formula & space group & system & method & remark & result \\
\hline
SnFe3Ge2 & #187 & AFM, alternating (0001) planes & GGA-PBEsol & - & DOS near EF (about ±0.4 eV) 0.766 states/eV per atom; largest on-site spin moment 1.542 μB; total energy with respect to the ferromagnetically initialised solution -8.33 meV per Fe atom \\
Sb & #194 & - & r²SCAN & doubtful & DOS near EF (about ±0.4 eV) 0.455 states/eV per atom; structural energy difference relative to the Pm-3m form 125.5 meV per atom \\
PbSi11 & #156 & - & GGA-PBEsol & doubtful & DOS near EF (about ±0.4 eV) 0.114 states/eV per atom \\
LiTi2O4 spinel & - & - & DFT-LDA & - & DOS near EF (about ±0.4 eV) 0.348 states/eV per atom \\